Calculated properties

Within HSE06 with spin-orbit coupling where it matters, over all directions, Ba2(SO4)2·H2O in P31 (carriers: electrons) is found to have a mean electron effective mass of 0.59 electron masses. Within HSE06 with spin-orbit coupling where it matters, over all directions, Ge1 O5 Se1 in C2/c, no. 15 is found to have a mean electron effective mass of 0.43 electron masses. Al2 Ge1 O12 Sb2 Si1 in Cmm2, no. 35 was studied in r²SCAN+rVV10, where its mean electron effective mass equals 0.37 electron masses. Within r²SCAN, BeAl2SiN4 in Pc is found to have a mean electron effective mass of 0.52 electron masses. Ba1 O7 Sn2 Sr2 in P4₂/mnm, no. 136 (carriers: electrons) was studied in HSE06 with spin-orbit coupling where it matters, over all directions, where its mean electron effective mass equals 0.38 electron masses. Within r²SCAN+rVV10, Ba2Sr4Cd3Mo3O18 in P-3 is found to have a mean electron effective mass of 3.58 electron masses. Ag20 Bi3 F32 Ru1 in I4̄, no. 82 was studied in r²SCAN, without spin-orbit coupling, over all directions (remark: or more), where its mean electron effective mass equals 50.00 electron masses. Al1 Nb10 O40 Re1 Sr8 Tl4 in P4/m, no. 83 was studied in r²SCAN, over all directions, where its mean electron effective mass equals 1.40 electron masses. LiDyO2 in R-3m was studied in r²SCAN+rVV10, where its mean electron effective mass equals 0.81 electron masses. Ge1 Hf1 O6 Sr2 in I4/m, no. 87 was studied in r²SCAN, without spin-orbit coupling, over all directions, where its mean electron effective mass equals 0.50 electron masses. O7 Pr2 Sc2 Sr1 in Cmc2₁, no. 36 was studied in r²SCAN+rVV10, where its mean electron effective mass equals 0.92 electron masses. Within r²SCAN+rVV10, without spin-orbit coupling, over all directions, magnesium hydroxide fluoride in P3̄m1, no. 164 is found to have a mean electron effective mass of 0.54 electron masses. Within HSE06 with spin-orbit coupling where it matters, over all directions, Mg2 O3 Zn1 in I4/mmm, no. 139 is found to have a mean electron effective mass of 0.32 electron masses. w-BN in P63mc was studied in r²SCAN, where its mean electron effective mass equals 0.41 electron masses. β-krypton(II) fluoride was studied in r²SCAN+rVV10, where its mean electron effective mass equals 1.23 electron masses. Cs2AgScF6 in Fm-3m was studied in r²SCAN+rVV10, where its mean electron effective mass equals 0.61 electron masses.